zinc-blende InAs (F-43m), interstitial Co, in the growth that favours it most, with chemical potentials relative to the elements of 0 eV for Co by r²SCAN+rVV10 with HSE06 band edges (remark: a lower state may be missing; not checked against measurements) → E$_{form}$ at the VBM (q = +2) 1.20 eV, E$_{form}$ at the VBM (q = +1) 1.26 eV, ΔH$_f$ (E$_F$ = E$_{VBM}$ + E$_g$/2) 1.47 eV
MgSe$_2$Zn (P$\bar{4}$m2, No. 115), Mg-site Nb, ordered phase of the alloy, optimal growth conditions for incorporation, chemical potentials of -0.41 eV (Nb) and -1.45 eV (Mg) relative to their elemental references by r²SCAN+rVV10 with HSE06 band edges (remark: an unsure finite-size correction; not checked against measurements) → E$_{form}$ at the VBM (q = +3) -1.07 eV
magnesium aluminium oxide spinel (Fd$\bar{3}$m, No. 227), Mg-site Sr, under the most favourable growth conditions for the dopant, Δμ_Sr = -5.35 eV and Δμ_Mg = -4.89 eV relative to the elemental phases by r²SCAN with HSE06 band edges (remark: not checked against measurements) → E$_{form}$ at the VBM (q = 0) 2.71 eV, ΔH$_f$ (E$_F$ = E$_{VBM}$ + E$_g$/2) 2.71 eV
cubic scandium sesquioxide, Sc-site Na, at the 8a Wyckoff position, CN = 6 (O), d$_{avg}$ = 2.12 Å, growth conditions most favourable for incorporation, Δμ(Na) = -2.26 eV, Δμ(Sc) = -8.01 eV, zero = pure element by r²SCAN with HSE06 band edges + a polaron self-interaction correction (remark: not checked against measurements) → E$_{form}$ at the VBM (q = -1) 4.73 eV